LiNi₃H₄ (lithium nickel hydride) [Pm3̄n, cubic] was studied in r2SCAN, where its theoretical band gap equals 0.00 eV.
the Gd-Pt-In compound GdPtIn₂ [Cmcm, orthorhombic] was studied in r2SCAN, where its volume equals 22.3 Å³/atom.